First-principles data

LaCuO3 (Ama2); DFT-PBEsol (remark: without LO-TO splitting); top optical phonon: 651 cm⁻¹
monoclinic Cs2Tl3Cl5 (C2/m); MACE-MPA-0 (machine-learned potential) (remark: without LO-TO splitting); top optical phonon: 165 cm⁻¹
orthorhombic LaFeAl4 (Pmma); DFT-PBEsol (remark: without LO-TO splitting); top optical phonon: 438 cm⁻¹
Sc5Pt4Ga (P4/mmm); PET-MAD-S 1.6 (machine-learned potential) (remark: without LO-TO splitting); top optical phonon: 269 cm⁻¹
tetragonal Ta2Nb2Mn (I4/mmm); PET-OMat-S (machine-learned potential) (remark: without LO-TO splitting); top optical phonon: 245 cm⁻¹
monoclinic Sr2AuCu (P2_1/m); PET-MAD-S 1.6 (machine-learned potential) (remark: without LO-TO splitting); top optical phonon: 134 cm⁻¹
tetragonal CaPd2GeSi (I4mm); DFT-PBEsol (remark: without LO-TO splitting); top optical phonon: 339 cm⁻¹
cubic NH4At (P-43m); PET-MAD-S 1.6 (machine-learned potential) (remark: without LO-TO splitting); top optical phonon: 3291 cm⁻¹
orthorhombic V11Pt (Immm); MEAM (force field) (remark: without LO-TO splitting); top optical phonon: 261 cm⁻¹
hexagonal Sc6ZnTe2 (P-62m); PET-OMat-S (machine-learned potential) (remark: without LO-TO splitting); top optical phonon: 224 cm⁻¹
hexagonal lanthanum platinum bismuthide (P6_3mc); MACE-MPA-0 (machine-learned potential) (remark: without LO-TO splitting); top optical phonon: 128 cm⁻¹
MgScNiCu (F-43m); PET-OMat-S (machine-learned potential) (remark: without LO-TO splitting); top optical phonon: 282 cm⁻¹
monoclinic Sb6STe8 (Cm); rVV10 (remark: without LO-TO splitting); top optical phonon: 197 cm⁻¹
orthorhombic Mg2La3Au3Sn (Amm2); MACE-MPA-0 (machine-learned potential) (remark: without LO-TO splitting); top optical phonon: 224 cm⁻¹
ZrPd6Au2 (C2/m); SevenNet-0 (machine-learned potential) (remark: without LO-TO splitting); top optical phonon: 154 cm⁻¹
orthorhombic CaMgIn (Pnma); DFT-PBEsol (remark: without LO-TO splitting); top optical phonon: 226 cm⁻¹
rhombohedral La4Zn3Ga (R-3m); PET-OMat-S (machine-learned potential) (remark: without LO-TO splitting); top optical phonon: 118 cm⁻¹
monoclinic Cd2Hg3STe4 (Cm); DFT-PBEsol (remark: without LO-TO splitting); top optical phonon: 256 cm⁻¹
In2AlAs2Sb (Cm); PET-OMAD-S (machine-learned potential) (remark: without LO-TO splitting); top optical phonon: 333 cm⁻¹
tetragonal Pt3Ag5 (P4/mmm); EAM (force field) (remark: without LO-TO splitting); top optical phonon: 172 cm⁻¹
Cu2SiSe4 (I-42m); DFT-PBEsol (remark: without LO-TO splitting); top optical phonon: 393 cm⁻¹
In2GaTe3 (I4/mmm); MACE-MPA-0 (machine-learned potential) (remark: without LO-TO splitting); top optical phonon: 97 cm⁻¹
monoclinic Rh5Cu (C2/m); DFT-PBEsol (remark: without LO-TO splitting); top optical phonon: 238 cm⁻¹
tetragonal MoPtNi2 (I-4m2); SevenNet-0 (machine-learned potential) (remark: doubtful: it relaxed to a cell whose proportions differ from the given one's by over 8%; without LO-TO splitting); top optical phonon: 193 cm⁻¹